Simulation summary

cubic Hf2MnRh (space group Fm-3m) | PBE | density: 12.86 g/cm³ | energy above competing phases: 17 meV/atom | cohesive energy: 6.13 eV/atom | states at Fermi level: 0.40 per eV per atom